DFT results

- Sr₂GeNbO₆ in Fm3̄m: r2SCAN computed energy band gap 0.32 eV
- Sc4Al2O9 in P-3c1: HSE06 computed energy band gap 6.20 eV